Compound	Symmetry	Theory	Remark	Magnetic moment [μB per atom]
Zr2Co2In	P4/mbm	r2SCAN	-	0.00
Ag₂BiGeO₅	P4/nmm	r²SCAN+rVV10	-	0.00
calcium scandium aluminum antimonide (Ca₃ScAlSb₄)	Cmc2₁	r2SCAN	-	0.00
sodium cobalt tantalum oxide (NaCoTaO₄)	P3	r²SCAN+U	-	0.00
Hf₂GeO₂	R3̄m	r2SCAN	-	0.00
zinc tin selenide (ZnSnSe₂)	I4/mcm	r²SCAN+rVV10	-	0.00
VPd5Te	P4/mmm	r2SCAN	-	0.00
Cu₂CdSnTe₃Se	Cm	r²SCAN+rVV10	-	0.00
Cu₂Ge₃O₈	C2/m	HSE06	the magnetic order is undecided	0.00
SrCeMnCrO₆	P2₁	r²SCAN+U	-	0.00
barium manganese tantalum nitride (BaMnTaN₃)	Fddd	r2SCAN	-	0.00
ZnNbF6	P-1	r²SCAN+rVV10	the magnetic order is undecided	0.00
bismuth platinum oxide (BiPtO₄)	Pbcn	r²SCAN+rVV10	-	0.00
Au₅Ge₃F	C2/m	r2SCAN	-	0.00
potassium calcium yttrium telluride (K₃CaY₃Te₇)	P3m1	r2SCAN	-	0.00
aluminum tantalum nitride (AlTa₃N₆)	I4₁/amd	r2SCAN	-	0.00
Y2NiSiO6	I41/acd	r²SCAN+U	-	0.00
InBS3	C2/c	r²SCAN+rVV10	-	0.00
Ta4Si3	I-43d	r2SCAN	-	0.00
CaAuGaO4	P212121	r2SCAN	-	0.00
manganese gallium phosphide (Mn₂Ga₆P)	Pmm2	r2SCAN	-	0.00
TiMo4Ga2	P2/m	r2SCAN	-	0.00
copper tin phosphide (CuSnP)	P4/nmm	r²SCAN+rVV10	-	0.00
lutetium niobium oxide (LuNbO₃)	Pbcm	r2SCAN	-	0.00